DFT results

| crystal | symmetry | system | method | remark | formation energy [eV] |
|---|---|---|---|---|---|
| ZrSiC2 | Pmc21, no. 26 | neutral C monovacancy (VC) (4-fold site), pure-element reservoirs, 32-atom supercell | PET-OMat-S (machine-learned potential) | - | 0.48 |
| HfZrSi2O8 | I-4, no. 82 | neutral Si monovacancy (VSi) (site 1 of 2), pure-element reservoirs, 24-atom supercell | PET-OMat-S+D3(BJ) (machine-learned potential) | - | 13.89 |
| MgAg6Zn | P4/mmm, no. 123 | neutral Ag monovacancy (VAg) (next to 8 Ag and 4 Zn), pure-element reservoirs, 32-atom supercell | LDA | doubtful: it includes the strain energy of another functional's geometry | 1.34 |
| HfTi4N5 | R-3m, no. 166 | neutral N monovacancy (VN) (site 2 of 3), pure-element reservoirs, 40-atom supercell | r²SCAN | - | 3.12 |
| CdZnSeTe | R3m, no. 160 | neutral antisite Cd on the Zn sublattice (CdZn), pure-element reservoirs, 28-atom supercell | LDA | doubtful: it includes the strain energy of another functional's geometry | -0.18 |
| GeSi3O8 | C2/m, no. 12 | neutral Si monovacancy (VSi) (site 1 of 2), pure-element reservoirs, 36-atom supercell | PBE | doubtful: it includes the strain energy of another functional's geometry | 13.37 |
| Pb3SnS4 | P4/mmm, no. 123 | neutral S monovacancy (VS) (next to 5 Pb and 1 Sn), pure-element reservoirs, 32-atom supercell | PBEsol | - | 2.14 |
| manganese monosulfide | R-3m, no. 166 | neutral H in an interstitial position (H_i), supercell size: 28 atoms, chemical potential limit: Mn-rich | PBE | - | 1.60 |
| alpha-elemental gallium | - | neutral Ga self-interstitial (Ga_i), pure-element reservoirs, 32-atom supercell | PBE | doubtful | 0.95 |
| Nb3SnS8 | Imm2 | neutral S vacancy (site 3 of 4), 24-atom cell, from the pure elements | PBE+D3(BJ) | - | 2.66 |
| Ti3VO8 | P1 | neutral V interstitial, 36-atom cell, from the pure elements | PBEsol | - | -0.24 |
| Bi2Sb2Se3Te3 | P-1 | neutral Bi-on-Sb antisite, 30-atom cell, from the pure elements | BLYP+D3(BJ) | doubtful: it includes the strain energy of another functional's geometry | -0.24 |
| In2Bi | P63/mmc, no. 194 | neutral Bi monovacancy (VBi), supercell size: 36 atoms, chemical potential limit: In-rich | RPBE | doubtful: it includes the strain energy of another functional's geometry | 0.16 |
| lutetium orthoniobate | P2/c, no. 13 | neutral Nb monovacancy (VNb), pure-element reservoirs, 24-atom supercell | r²SCAN | - | 17.37 |
| TaTi3N4 | P-3m1 | neutral Ta-on-Ti antisite (site 2 of 2), 32-atom cell, from the pure elements | PET-OMat-S (machine-learned potential) | - | 1.08 |
| SnPtS2Se2 | P3m1, no. 156 | neutral antisite Sn on the S sublattice (SnS) (site 1 of 2), pure-element reservoirs, 24-atom supercell | MACE-MPA-0+D3(BJ) (machine-learned potential) | - | 1.66 |
| Mo3IrO8 | R-3, no. 148 | neutral Mo monovacancy (VMo), pure-element reservoirs, 24-atom supercell | PBE | - | 2.41 |
| L11 PtCu | - | neutral Pt monovacancy (VPt), supercell size: 32 atoms, chemical potential limit: Pt-rich | PET-OMAD-S (machine-learned potential) | - | 1.90 |
| ThAl3 | P63/mmc, no. 194 | neutral antisite Th on the Al sublattice (ThAl), supercell size: 24 atoms, chemical potential limit: Th-rich | PET-OMat-S (machine-learned potential) | - | 1.38 |
| Co2GeSi | P21 | neutral Ge vacancy (next to 7 Co, 3 Ge and 3 Si), 32-atom cell, from the pure elements | PET-OMat-S (machine-learned potential) | - | 1.24 |
| WMoRu6 | P-6m2, no. 187 | neutral antisite W on the Ru sublattice (WRu) (site 2 of 2), pure-element reservoirs, 24-atom supercell | PBE | - | 0.42 |
| Al8C3Si3 | P-1, no. 2 | neutral Al monovacancy (VAl) (site 1 of 4), pure-element reservoirs, 28-atom supercell | PET-OMAD-S (machine-learned potential) | - | 0.92 |
| VFeCoSi | F-43m, no. 216 | neutral antisite Co on the Fe sublattice (Co_Fe), pure-element reservoirs, 32-atom supercell | PBE | - | 0.10 |
| HfTiSi4 | F222, no. 22 | neutral Si monovacancy (VSi) (10-fold site), pure-element reservoirs, 36-atom supercell | PBEsol | - | 2.74 |
| diplatinum silicide | P31m, no. 157 | neutral Pt monovacancy (VPt) (11-fold site), supercell size: 27 atoms, chemical potential limit: Pt-rich | PBEsol | - | 0.61 |
| NaSbTe2 | R-3m, no. 166 | neutral Te self-interstitial (Te_i), pure-element reservoirs, 28-atom supercell | PBEsol | - | 1.63 |
| ZnTe | F-43m | neutral Te vacancy, 32-atom cell, Zn-rich | revPBE | doubtful: it includes the strain energy of another functional's geometry | 2.06 |
| Sn3Ge2SiN8 | C2/m, no. 12 | neutral antisite Si on the Sn sublattice (SiSn) (6-fold site), pure-element reservoirs, 28-atom supercell | PBEsol | doubtful | -2.80 |
| Ag2Al5 | R-3m, no. 166 | neutral Al monovacancy (VAl) (site 1 of 3), supercell size: 28 atoms, chemical potential limit: Al-rich | PBEsol | - | 0.85 |
| Ga2AlAs3 | Cm | neutral As-on-Al antisite, 30-atom cell, from the pure elements | PET-OMAD-S (machine-learned potential) | - | 2.08 |
| Ge2Si | P3m1, no. 156 | neutral Si monovacancy (VSi) (site 4 of 4), supercell size: 36 atoms, chemical potential limit: Si-rich | LDA | doubtful: it includes the strain energy of another functional's geometry | 2.26 |
| tantalum disilicide | P3112, no. 151 | neutral Ta monovacancy (VTa), supercell size: 27 atoms, chemical potential limit: Si-rich | PBE | - | 1.96 |